Calculated properties

Task: estimate the r2SCAN result for ordered W0.5Mo0.5Te2 (Pmma).
Answer: ΔE_f -0.20 eV per atom

Q: What does HSE06 give for LiCu2VS4 (P-42m)?
A: The ΔE_f is -0.89 eV per atom.

Task: estimate the PBEsol result for TiWAs2 (P-6m2).
Answer: ρ_calc 9.88 g/cm^3, signed distance to the hull of all other phases (positive above) 40 meV per atom and density of states at the Fermi level 0.15 per eV per atom

Task: estimate the r2SCAN result for Gd2MnAl3 (P6_3/mmc).
Answer: theoretical band gap 0.00 eV

Task: estimate the r2SCAN result for the (01-18) surface of YAgGeTe3 (R3m).
Answer: specific surface energy 0.28 J m-2

Q: What does r2SCAN give for Mg2AlTaN4 (Pc) (remark: without LO-TO splitting)?
A: The highest Γ-point phonon frequency is 866 cm^-1.

Q: What does r²SCAN+D4 give for Nb3SI7 (C2/m)?
A: The modulus of rigidity (G) is 7 GPa and the elastic modulus is 19 GPa.

Q: What does r²SCAN+rVV10 give for MgCdP8 (C2221)?
A: The ΔE_f is -0.26 eV per atom.

Task: estimate the r2SCAN result for AuS (C2/m).
Answer: ρ_calc 8.25 g/cm^3, signed distance to the hull of all other phases (positive above) -42 meV per atom and E_coh 3.32 eV per atom

Task: estimate the r²SCAN+rVV10 result for Ag3PTe4 (Pmn21).
Answer: theoretical Kane energy E_P of the lowest direct interband transition 1.46 eV

Task: estimate the r2SCAN result for Ti5Sn2H8 (Cmmm).
Answer: average volume per atom 10.1 Å³ per atom

Task: estimate the r2SCAN result for Y5ZnSb4 (I4/m).
Answer: ρ_calc 5.65 g/cm^3, signed distance to the hull of all other phases (positive above) 118 meV per atom, E_coh 4.30 eV per atom and density of states at the Fermi level 0.36 per eV per atom

Task: estimate the r²SCAN+rVV10 result for K2TlSb (Fm-3m).
Answer: average volume per atom 34.2 Å³ per atom

Q: What does r2SCAN give for Si5C6 (R-3c) (temperature: 300)?
A: The lattice thermal conductivity along the c axis at 300 K (BTE, r2SCAN) is 139.58 W/(m K).

Task: estimate the r2SCAN result for BaAgInTe2 (R3m).
Answer: ρ_calc 5.59 g/cm^3, signed distance to the hull of all other phases (positive above) 115 meV per atom and E_coh 3.30 eV per atom

Task: estimate the r²SCAN+rVV10 result for SrPb4Te5 (R-3m).
Answer: modulus of rigidity (G) 26 GPa and elastic modulus 65 GPa